When one He atom in amorphous SiO2 of low density (at one cell's bottleneck, in a ring of 9 Si and 9 O atoms, centred 2.86 Å from the nearest atom of the undisturbed glass, closest contact He to O 2.88 Å, at the transition state) is calculated with r²SCAN+rVV10 (remark: the glass is a bond-switching model), the He Bader charge is -0.01 e, the maximum displacement magnitude among the glass matrix atoms is 0.01 Å and the strain energy of the glass network is 0.00 eV.

We ran LAK on r²SCAN geometries on an O atom (bonded to 1 In and 2 Ga; 3.00 Å from the defect) at an O vacancy holding one H (charge +1; as H on metal; the missing O was bonded to 2 Ga and 1 Zn; nearest metals Ga at 1.9 Å, Zn at 2.4 Å, Ga at 2.9 Å, Ga at 3.0 Å and In at 3.5 Å) in amorphous InGaZnO4 (remark: such values missed their lab check; a learned potential made the glass) and found that its C_Q(¹⁷O) is 3.38 MHz.